Simulation summary

At the HSE06 hybrid DFT level, the Va$_{N}$–As$_{N}$ center in wurtzite GaN (in its lowest form at each charge) (remark: not checked against measurements) shows an Ω$_{rel}$ for q = -1 with E$_F$ at the valence-band maximum of 15.5 Å³, a relaxation volume for q = -1, E$_F$ at the CBM of 9.4 Å³, a strain derivative of the defect formation energy, dE_f/dε, for biaxial tension in the (001) plane, q = -1, E$_F$ at the VBM of -205 meV/%, a minimum ∂E$_{form}$/∂ε over orientations, uniaxial tension along [100] with lateral relaxation, charge state -1, Fermi level at E$_v$ of -121 meV/% and a max. dE_f/dε over orientations (uniaxial stress ∥ [100], tensile ε > 0, q = -1, E$_F$ = E$_{VBM}$) of 32 meV/%.

According to r2SCAN meta-GGA, the B$_{Si}$–B$_{Si}$ center in 4H-SiC in P6$_3$mc (in its lowest form at each charge) (remark: the pair may not be bound; not checked against measurements) has an Ω$_{rel}$ for q = -2 with E$_F$ at the valence-band maximum of -12.0 Å³, a relaxation volume for q = -2, E$_F$ at the CBM of -12.7 Å³, a strain derivative of the defect formation energy, dE_f/dε, for biaxial tension in the (001) plane, q = -2, E$_F$ at the VBM of 380 meV/%, a minimum ∂E$_{form}$/∂ε over orientations, uniaxial tension along [100] with lateral relaxation, charge state -2, Fermi level at E$_v$ of 149 meV/% and a max. dE_f/dε over orientations (uniaxial stress ∥ [100], tensile ε > 0, q = -2, E$_F$ = E$_{VBM}$) of 154 meV/%.